1. Hf4GaGe (I422, #97), He(i): DFT (r2SCAN) ΔM_tot of the cell on adding one He atom 0.00 Bohr magnetons
2. Li2CdGeS4 (010) surface (Pmn21, #31), against: water: HSE06, as a correction to r2SCAN+rVV10 ionization energy I from DFT-HSE06 6.67 eV, EA (HSE06) 3.16 eV
3. V5N6 (P63/mcm, #193): r2SCAN-L calculated density 5.71 g/cm³, density of states at the Fermi energy 0.29 per eV per atom
4. Na5CuHf3Te3O18 (P-1, #2): DFT (r2SCAN) magnetic moment per atom 0.00 μB per atom
5. DyTm3O6 (Ibca, #73): DD-RSH-CAM (remark: 4f levels left out) computed E_g^dir − E_g (DD-RSH-CAM) 0.02 eV
6. Y3SiTe2 (C2/m, #12): r2SCAN+rVV10 magnetic moment per atom 0.00 μB per atom
7. LiGdHg14Be4Se20 (011) surface (P1, #1): r2SCAN+rVV10 (remark: perhaps lowered by a distortion) surface energy γ 0.44 J m⁻²
8. La32CTe23 (I-4, #82): DFT (r2SCAN) modulus of rigidity 29 GPa, elastic modulus (E) 75 GPa
9. SrAlSiN3 (Cc, #9): r2SCAN+rVV10 modulus of rigidity 102 GPa, elastic modulus (E) 256 GPa
10. Ba3ZnRuIrO9 (P-3m1, #164): r2SCAN+rVV10 average volume per atom 13.5 A^3/atom
11. Ba4MnCu4Al (P2/m, #10): r2SCAN+rVV10 magnetic moment per atom 0.00 μB per atom
12. Nb2O5 (I4/m, #87): r2SCAN, for its lowest face surface energy 0.37 J m⁻², ionization potential of the surface 8.25 eV